Calculated properties

1. GeSiO4 [P21, no. 4], -0.8% [001] uniaxial strain: mBJ m_e* 0.73 m₀
2. AgLi3Se2 [R-3m, no. 166]: r2SCAN m_e* 0.48 m₀